gaseous PtMe2, name: dimethylplatinum | PBE0-D3(BJ)//ωB97X-D3(BJ) (remark: not checked against measurements) | vertical ionization energy 8.33 eV | adiabatic ionization energy 8.31 eV | adiabatic electron affinity 0.86 eV | anion vertical detachment energy 1.91 eV
gaseous MoCl2Br2, name: dibromodichloromolybdenum | CCSD(T)//ωB97X-D3(BJ) (remark: not checked against measurements) | vertical ionization energy 8.60 eV | adiabatic ionization energy 8.57 eV | vertical electron affinity 2.08 eV | adiabatic electron affinity 2.89 eV | anion vertical detachment energy 3.48 eV
gaseous SrH, name: strontium monohydride | ωB97M-V//ωB97X-D3(BJ) (remark: not checked against measurements) | vertical ionization energy 5.22 eV | adiabatic ionization energy 5.18 eV | vertical electron affinity 0.80 eV | adiabatic electron affinity 0.85 eV | anion vertical detachment energy 0.87 eV
gaseous BMe(OMe), name: methoxo(methyl)boron | PBE0-D3(BJ)//ωB97X-D3(BJ) (remark: not checked against measurements) | vertical ionization energy 7.47 eV | adiabatic ionization energy 5.80 eV | adiabatic electron affinity 0.01 eV | anion vertical detachment energy 0.26 eV